In<sub>4</sub>AsN<sub>3</sub> [P-43m] by r2SCANh (remark: doubtful: the k-mesh, or the interpolation on it, may be too coarse) => calculated band-gap energy 0.24 eV
AuAlMn<sub>3</sub>O<sub>8</sub> [Cm] by SevenNet-0 (machine-learned potential) (remark: doubtful: it relaxed to a cell whose proportions differ from the given one's by over 8%) => lowest zone-centre optic mode frequency (negative when imaginary) 85.69 1/cm